Simulation summary

At the DFT (r2SCAN) level, Hf3CS2 (No. 166) shows a mass per unit volume of 10.88 g/cc, a decomposition energy (negative if stable) of 49 meV per atom, a cohesive energy per atom of 6.94 eV atom⁻¹ and a Fermi-level density of states of 0.17 per eV per atom.
At the DFT (r2SCAN) level, TiFe3 (No. 221) shows a mass per unit volume of 7.09 g/cc, a decomposition energy (negative if stable) of 163 meV per atom, a cohesive energy per atom of 4.67 eV atom⁻¹ and a Fermi-level density of states of 0.97 per eV per atom.